Computed values

Formula, Symmetry, Case, Theory, Quadrupole coupling eQVzz/h of ⁶⁷Zn [MHz], Net spin on the atom (in its Voronoi cell) [electrons]
wurtzite ZnO, P63mc, "Ag on Zn's site, charge 0, spin 1/2, about C3v symmetry, nucleus: Zn with 4 O at 1.95 to 1.98 Å, 3.23 Å from the atom with the most spin, mean of 3 alike", PBEsol on HSE06 geometries, 2.64, 0.008